Calculations on the reaction Hf(OCH3)* + 3 F* → HfF3(OCH3)(g) at the added Hf atom (originally bonded to 6 F) on HfF4(100) with one added HfF4 unit (1.52 nm² surface cell) with RPBE//r2SCAN+rVV10 (remark: not checked against measurements) yield an energy change on desorption of the etch product of -0.56 eV.
Calculations on S_{O}-H_{i} in baddeleyite-type HfO2 (most stable configuration of each charge state) with DD-r2SCAN (remark: not checked against measurements) yield an Ω_rel for q = -1 with EF at the valence-band maximum of 7.0 Å³, a charge-state -1 relaxation volume, Fermi level pinned to the conduction band edge of 5.7 Å³, a dE_f/dε_∥ ((001) biaxial strain, tension positive, charge state -1, EF = E_VBM) of -306 meV/% and a formation energy strain slope, uniaxial tension ∥ [100], q = -1, EF − E_VBM = 0 of -100 meV/%.
Calculations on a surface Al atom (bonded to 4 N, and to Ga of the adsorbate; 1.0 Å below the adsorbate-free surface's top heavy atom) beside reacted GaEt3 (split into C4H10Ga (on Al and N) and C2H5 (on Al)) on bare AlN(10-10) (coverage 1.08 per nm²) with r2SCAN ΔSCF on r2SCAN+rVV10 geometries (remark: its lab check passed, but had no case like this; other products may be lower) yield an EB(Al 2p3/2) − EB(substrate Al 2p3/2) of 0.23 eV, an Al 2p3/2 core-level shift excluding final-state screening, relative to the same line of the substrate of 0.19 eV and a core-hole screening contribution to the Al 2p3/2 BE shift relative to the substrate signal of 0.04 eV.
Calculations on an extra Na atom in amorphous TaN (relaxed from the largest voids, mean over sites) with r²SCAN (remark: this method missed its lab check; a learned potential made the glass; an estimate, as the glass settled further at some sites; single hops understate the barrier to diffusion) yield an E_sol at the saddle point of the easiest hop, referenced to bulk Na of 2.75 eV.
With r2SCAN+rVV10, we obtain for 7.5 HF nm⁻² on initially bare hexagonal La2O3(0001) (1.20 nm² surface cell) (remark: a rebuilt layer, which a real surface needn't reach) a HOMO level of the slab's upper half relative to vacuum of -4.22 eV and a LUMO energy of the top half of the slab with respect to the vacuum level of -0.67 eV.
Calculations on gaseous SiH2(OEt) (name: ethoxodihydridosilicon) with binary-encounter-Bethe (BEB) theory on G0W0 levels//ωB97X-D3(BJ) (remark: this method missed its lab check) yield a maximum total electron ionization cross section σ_max of 11.6 Å².
Calculations on the recoil ejection of W from the surface of bare W(211) surface (outermost W atom (8 W–W bonds to the surface) given a recoil energy of 10.59 eV along the outward normal, 0.98 nm² cell, 0 K, single trajectory) with r2SCAN molecular dynamics yield an E⊥(W) at t = 16.35 fs of 8.99 eV, an E⊥(W) at t = 35.12 fs of 6.51 eV, an E⊥(W) at t = 53.43 fs of 4.80 eV, an E⊥(W) at t = 79.5 fs of 3.25 eV, an E⊥(W) at t = 111.63 fs of 2.07 eV and an E⊥(W) at t = 147.63 fs of 1.33 eV.
Calculations on C_{Si}-O_{C} in 3C-SiC (3C polytype, charge +1, C3v symmetry, atom: the defect's O, with 3 Si as neighbours) with r²SCAN yield an ωE (stiffest axis, all other atoms clamped) of 502 cm⁻¹, an Einstein wavenumber along the intermediate principal axis (all other atoms fixed) of 499 cm⁻¹ and a lowest principal Einstein frequency of the atom with the rest of the lattice held fixed of 423 cm⁻¹.
Calculations on gas-phase ligand exchange between AlH2Cl and SiH4 to form AlH3 and SiH3Cl with PW6B95-D3(BJ)//ωB97X-D3(BJ) (remark: not checked against measurements) yield a 298 K reaction enthalpy of 77.3 kJ mol⁻¹.
With BEEF-vdW on rescaled rev-vdW-DF2 geometries, we obtain for Sc in place of one Ru atom 4.6 Å below the Ru(10-10) surface (remark: the same calculation in rev-vdW-DF2 missed its lab check on pure metals) a formation energy of substitutional Sc on the Ru site (referenced to the elemental solids) of -0.41 eV.
With r²SCAN, we obtain for nitrogen trapped by the titanium vacancy in cubic TiC [Fm-3m] (N coordinated to 5 Ti, host C in off-lattice positions) a ħω_min of the three N normal modes (frozen host) of 63 meV, an intermediate ħω of the three localized N modes in a rigid host lattice of 63 meV and a highest vibrational mode energy ħω of N (host atoms fixed) of 69 meV.
With r2SCAN+rVV10, we obtain for the band of the Si-N stretch of NH2 bonded to Hf and Si (2 modes per cell) at the reacting site after the step N-H* + HfCl4 → N-HfCl3* + HCl on α-cristobalite SiO2(101) surface with 4.9 NH2/nm² (cell area 1.6 nm²) (remark: such values missed their lab check in r2SCAN+rVV10; one of several forms of this termination; the product may have lower forms) an intensity-weighted average harmonic wavenumber of 832 cm⁻¹ and a ν̃_harm with H replaced by ²H of 814 cm⁻¹.
With harmonic transition-state theory on optB88-vdW//rev-vdW-DF2, we obtain for the decomposition of SiClI3* into SiI3* and Cl* over Ni/Si-terminated NiSi(010) (lattice constants ordered b < a < c) (remark: the same calculation in rev-vdW-DF2 missed its lab check on barriers; an adsorbate has partly split; it probably has a faster way to split; only an estimate, as no saddle converged; a reactant or product has no intact minimum) a log10 of the site-normalized backward rate constant in s⁻¹ at unit coverages, 300 °C of 3.5.
Calculations on the reaction Ir(C2H4)2(acac)* → Ir(CH3C(O)CC(CH3)O)(C2H4)2* + H* on Ir(111) precovered with 6.2 CH3 per nm² (1.61 nm² cell, acac: acetylacetonate) with RPBE//rev-vdW-DF2 (remark: it binds differently on the clean surface) yield a transition-state energy relative to that on the clean surface, both referenced to the gas phase of 3.33 eV.
With LAK on r2SCAN geometries, we obtain for an O atom (bonded to 4 In; 3.65 Å from the defect) at interstitial H (charge +1; as a hydroxyl; nearest metals In at 2.4 Å, In at 2.6 Å, Ga at 2.8 Å, In at 2.8 Å and In at 3.0 Å) in amorphous In-Ga oxide (In:Ga = 3:1) (remark: such values missed their lab check; a learned potential made the glass; includes a lasting rearrangement of the glass; the sign means little, as η is near 1) a ¹⁷O QCC (C_Q) of -2.59 MHz.
With HSE06//r2SCAN+rVV10, we obtain for the removal of one surface atom as SiF3(g) on F/Si(111), coverage 19.5 F nm⁻², adsorbed on the clean 2×2 adatom/rest-atom reconstruction (1.53 nm² surface cell) (remark: not checked against measurements; a rebuilt layer, which a real surface needn't reach; an upper bound) a minimum removal energy over the sites sampled, any ligands coming from the surface of 2.67 eV.